First-principles data

* amorphous Al2O3 with 7.2 OH per nm², reaction C5H9O2* + H2 → tBuCOOH + H* at a full inhibitor layer of pivalic acid (bound by tBuCOOH + OH* → C5H9O2* + H2O; 3.6 per nm²), 1.11 nm² cell: r2SCAN+rVV10 (remark: one patch of a glass that a learned potential made; the slab has a lower form) Bader charge of the reacting Al atom at the transition state 2.59 e